First-principles data

At the rev-vdW-DF2 level, SnS2 [P63/mmc] shows a cell volume per atom of 22.5 Å³ per atom.
According to rVV10, Bi2Sc2Cs2S [I4/mmm] has a cell volume per atom of 35.2 Å³ per atom.
At the DFT (PBEsol) level, Ga2CaSr2As4 [C2/m] shows a cell volume per atom of 24.6 Å³ per atom.
At the r²SCAN+D3(BJ)+SOC level, pyrite-type platinum pernitride ((001)-plane biaxial strain: -0.8%) shows a cell volume per atom of 9.1 Å³ per atom.